Calculated properties

compound & system & method & remark & result \\
\hline
CH3C(CH2)CH3* → CH3C(CH2)CH2* + H* on the Si-terminated tetragonal MoSi2(112) surface & - & r2SCAN+rVV10//rev-vdW-DF2 & the same calculation in rev-vdW-DF2 missed its lab check & activation energy from the adsorbed reactant 0.81 eV; apparent activation barrier, referenced to the gas-phase reactant -0.53 eV \\
the reaction RuOF4* → RuOF3* + F* on Ru(0001) & - & RPBE//rev-vdW-DF2 & - & activation energy from the adsorbed reactant 0.14 eV; apparent activation barrier, referenced to the gas-phase reactant -2.84 eV \\
the reaction cyclo[CH(SiH2)CHCHCHCH]* → (Cp)* + SiH2* on Ni/Si-terminated NiSi(111) & - & RPBE//rev-vdW-DF2 & further bonds break past the saddle & activation energy from the adsorbed reactant 0.29 eV \\
the reaction Al(C2H5)3* → Al(C2H5)2* + C2H5* on Al-terminated θ-CuAl2(001) precovered with 2.2 dmap per nm² & 1.83 nm² cell, dmap: 1-dimethylamino-2-propoxide & RPBE//rev-vdW-DF2 & the surface itself rearranges; it may split as it lands; the layer rearranges into a higher form than its reference, and a lower one may exist; the reactant is unbound in this method, so this means little & activation energy from the adsorbed reactant 1.01 eV \\
Ti(NH3)F3(a) → Ti(NH2)F3(a) + H(a) on TiN(100)-N/Ti & - & rev-vdW-DF2 & this method missed its lab check & activation energy from the adsorbed reactant 0.51 eV \\
reaction Mo(cyclo[C(CHCH3)CHCHCHCHCH])(PhEt)* → Mo(PhEt)* + cyclo[C(CHCH3)CHCHCHCHCH]* on Mo(110) & PhEt: ethylbenzene & rev-vdW-DF2 & this method missed its lab check; the barrier may be far too high, as the path may not begin at the reactant's lowest pose & activation energy from the adsorbed reactant 0.75 eV \\
the reaction SiBrCH3* → CH3* + SiBr* on Si-terminated C49-TiSi2(021) (axes a < c < b) & - & optB88-vdW//rev-vdW-DF2 & the same calculation in rev-vdW-DF2 missed its lab check & activation energy from the adsorbed reactant 1.37 eV \\
decomposition of surface-bound CCH2CH2C to surface-bound CCH2CHC and hydrogen adatom on Ir(211) & - & RPBE//rev-vdW-DF2 & - & activation energy from the adsorbed reactant 1.08 eV \\